When the recoil ejection of OH from the surface of Si0.5Ge0.5 (100) (2×1) dimer-reconstructed surface, one H per dimer atom, with 13.1 extra O/nm² (entire OH fragment knocked perpendicularly away from the surface, initially held by 1 O–Si bond with its O atom 0.26 Å lower than the highest atom, lateral cell area 1.22 nm², 0 K) is calculated with r2SCAN (remark: Bader's method divides the host's own bonds unreliably), the average Bader charge on the bonded Si neighbours prior to recoil is 3.22 e.